DFT results

Ni impurity in the coherent twin boundary (Σ3 [1-10](111) symmetric tilt) of FCC Cu, solute coverage 1.51 atoms/nm²; RPBE (remark: the same calculation in r2SCAN missed its lab check; the solute's site lies off the boundary plane); minimum segregation energy over all sites, relative to the most stable bulk Cu site (negative if bound) 0.01 eV